| compound | functional | remark | E_a relative to separately adsorbed reactants [eV] |
|---|---|---|---|
| reaction SiN(CH3)2* + H* → HN(CH3)2* + Si* on Si-terminated hexagonal MoSi2(10-11) | rev-vdW-DF2 | this method missed its lab check; the saddle is only one stage's, and another may be higher; DFT didn't follow the whole path | 1.30 |